Computed values

DFT-PBE gives Ba3CdO9Ta2 (P-3m1, no. 164) a mean electron effective mass of 0.97 electron masses.
DFT-PBE predicts that PtS8Zr3 (R-3m, no. 166) (-3% isotropic strain within the (11-20) plane) (remark: doubtful: the gap is so narrow that the bands may be inverted) has a mean electron effective mass of 0.44 electron masses.
PBE+D3(BJ) gives In5AlP6 (P3m1) a mean electron effective mass of 0.07 electron masses.
DFT-PBEsol gives Al3GaIn2N6 (Cm, no. 8) (uniaxial strain ε = -2.4% along [100]) a mean electron effective mass of 0.20 electron masses.
DFT (r2SCAN) predicts that Ba2O6SnTi (Amm2, no. 38) (uniaxial strain ε = +2% along [001]) has a mean electron effective mass of 0.46 electron masses.
DFT-PBEsol predicts that BiO4Se2Y3 (Amm2, no. 38) (+1% isotropic strain within the (010) plane) (remark: doubtful) has a mean electron effective mass of 0.96 electron masses.
DFT-PBE gives Br3ClO10Pb6W2 (Amm2, no. 38) a mean electron effective mass of 1.61 electron masses.
DFT (r2SCAN) predicts that GeO8Zr3 (Pmmm, no. 47) has a mean electron effective mass of 0.39 electron masses.
DFT-PBEsol predicts that C6Si5Sn (R3, no. 146) (-1.6% isotropic strain within the (0001) plane) has a mean electron effective mass of 0.38 electron masses.
GLLB-SC predicts that Be2Cd2Se3Te (Pmm2, no. 25) has a mean electron effective mass of 0.16 electron masses.
DFT (LDA) gives BGaNP (P-6m2, no. 187) a mean electron effective mass of 0.20 electron masses.
LAK predicts that AlLuO6Sc2 (P-6m2, no. 187) (6 GPa) has a mean electron effective mass of 0.61 electron masses.
PBEsol+D3 gives GeO8SiZn4 (I-4, no. 82) (uniaxial strain ε = -1% along [110]) a mean electron effective mass of 0.28 electron masses.
DFT (r2SCAN) gives MgO7Zn6 (C2/m, no. 12) (uniaxial strain ε = -1.2% along [010]) a mean electron effective mass of 0.24 electron masses.
DFT (r2SCAN) gives HfSe4Zr (P21/m, no. 11) a mean electron effective mass of 0.38 electron masses.
TPSS predicts that CaPbTe2 (P4/mmm) has a mean electron effective mass of 0.14 electron masses.
revPBE predicts that Ba3Nb2O9Sr (P63/mmc, no. 194) (2 GPa) has a mean electron effective mass of 1.45 electron masses.
DFT-PBE gives GeIn2O7Si (Cm, no. 8) (+1.6% strain along [001], no Poisson relaxation) a mean electron effective mass of 0.29 electron masses.
DFT (r2SCAN) gives BaO6SrTi2 (P4/mmm, no. 123) a mean electron effective mass of 0.60 electron masses.
RPBE gives In2N5Sc3 (I4/mmm, no. 139) a mean electron effective mass of 0.29 electron masses.
DFT-PBEsol gives CuN2RbTi (P-4m2, no. 115) a mean electron effective mass of 0.42 electron masses.
DFT-PBE gives Pb4SSe2Te (Pm, no. 6) a mean electron effective mass of 0.53 electron masses.
DFT-PBEsol predicts that θ-Al2O3 has a mean electron effective mass of 0.38 electron masses.
r2SCAN+D3(BJ)-ATM gives GeInO7ScSi (P1, no. 1) (+2.4% isotropic strain within the (001) plane) a mean electron effective mass of 0.44 electron masses.